Calculated properties

Formula; Symmetry; System; Functional; Remark; Volume per atom [Å^3/atom]
Pb2BiTaO6; C2/m; -2% biaxial strain in the (100) plane; MACE-MPA-0 (machine-learned potential); -; 15.1
Cu₂ZnCdGa₂S₆; P1, No. 1; -; r2SCAN; -; 19.8
Cr2Ru5Rh5; P4mm; P4mm order with 62% unlike pairs; r2SCAN; -; 13.3
HgSc₄As₄Se; R3m, No. 160; -; PET-OMAD-S+D3(BJ) (machine-learned potential); -; 26.8
Ge3InO; Cmcm; -; r2SCAN; -; 18.8
SrNi₂Ga₂; I4/mmm, No. 139; -; PBEsol; -; 17.6
MgCdCo₂Ni₂In₂; P-4m2, No. 115; at 4 GPa; r2SCAN; doubtful; 14.4
L12 Ni₃Ge; -; -; rVV10; -; 11.7
BaSb₃; P2₁/c, No. 14; biaxial ε∥ = -2.4%, (001) plane; PET-MAD-S 1.6 (machine-learned potential); -; 36.2
Ag₂SiSe₃; P2₁/c, No. 14; -; r2SCAN; -; 24.4
CdHg₃Zn₄Se₈; P3m1, No. 156; -; r2SCAN; -; 25.9
CsCoS₂; Immm, No. 71; biaxial ε∥ = -2.25%, (100) plane; PBEsol; -; 24.9
NOBrF4; I4cm; at 1 GPa; HSE06+D3; -; 14.4
HfPtS₂Se₂; Cm, No. 8; -; r2SCAN+rVV10; -; 22.1
Zr8OsRu; P-1; -1.6% uniaxial strain along [001]; r2SCAN; -; 20.6
ordered Hf₀.₅Ti₀.₅S₂; C2/m, No. 12; -; r2SCAN+D3(BJ); -; 20.6